DFT results

Na3BaCa2Sb2Bi (Amm2) was studied in DFT-HSE06, where its cell volume per atom equals 31.5 Å³/atom.
A neutral niobium vacancy in a sheet of InNbO3 (simulation box of 30 atoms) was studied in HISS, where its theoretical maximum bandgap in the neighbourhood of the Fermi energy equals 2.342 eV, its theoretical E_gap (HOMO-LUMO) equals 2.342 eV and its total magnetic moment per cell equals 1 μ_B.
a (100)-oriented InAl2NP2 surface (Imm2) (film thickness 5.6 Å) was studied in HSE12s, where its theoretical Eg (direct) equals 1.728 eV.
As measured, InPO4 (Cmcm) has a band gap of 4.5 eV (orthorhombic). Within DD-PBE0, CrVO4-type InPO4 is found to have a theoretical maximum bandgap in the neighbourhood of the Fermi energy of 6.053 eV and a theoretical E_gap (HOMO-LUMO) of 6.053 eV.